DFT results

At the PBE level, chalcopyrite cadmium germanium diarsenide(110) (thickness t = 4.3 Å) shows a surface energy of 0.38 J m-2.
At the PBE+D3(BJ) level, InGaSeS [P3m1] shows a theoretical density of 4.847 g cm⁻³, an average nearest-neighbor distance of 2.509 angstrom, a cell parameter a of 3.810 angstrom, a c lattice constant of 16.11 angstrom, an average distance d_avg from In to the 4 nearest atoms of 2.577 angstrom and an average distance d_avg from Ga to the 4 nearest atoms of 2.495 angstrom.
According to PET-OMat-S (machine-learned potential), SnPbSeTe(11-20) [R3m, #160] (thickness t = 6.6 Å) has a surface energy of 0.35 J m-2.
According to r2SCAN, MnP-type nickel monogermanide(001) (thickness t = 8.6 Å) has a surface energy of 1.57 J m-2.
According to PBE+D3(BJ), Ga2AlLi3O6(100) [C2/m, #12] (thickness t = 12.6 Å) (remark: doubtful: it includes the strain energy of another functional's geometry) has a surface energy of 2.60 J m-2.
According to PBE+D3(BJ), a sheet of TaMoS4 [C2/m] (1 layer) has a WF of 5.92 eV.
At the PBEsol level, HfCo2Si2(100) [I4/mmm, #139] (thickness t = 3.7 Å) shows a WF of 4.77 eV.
According to PBEsol, NaGaTe2 [I-42d] has a highest Γ-point phonon frequency of the simulation cell of 217.2 cm^-1.